Calculated properties

tetragonal Cd₄CuPd₅ (P4/mmm) by PET-OMAD-S (machine-learned potential) -> volume 16 Å³ per atom